Calculated properties

| compound | symmetry | case | functional | remark | quadrupole coupling eQVzz/h of ²⁷Al [MHz] | net spin on the atom (in its Voronoi cell) [electrons] |
|---|---|---|---|---|---|---|
| wurtzite AlN | P63mc | As on Al's site, charge -3, spin 1/2, about C1 symmetry, nucleus: Al with 4 N at 1.87 to 1.95 Å and 1 As at 2.52 Å, 2.52 Å from the atom with the most spin | PBEsol on HSE06 geometries | this charge is never the stable one | -4.21 | 0.085 |